DFT results

crystal, case, functional, result
HNMe2 adsorbed on a free monolayer of WSe2, "coverage 0.66 per nm², intact", r2SCAN+rVV10, shortest nonbonded N···Se distance between adsorbate N and surface Se 3.27 angstrom
NH3 on freestanding 1L-MoSe2, "undissociated, 0.66 molecules/nm²", r2SCAN+rVV10, shortest nonbonded N···Se distance between adsorbate N and surface Se 3.39 angstrom; largest change in N-H bond length on adsorption 0.001 angstrom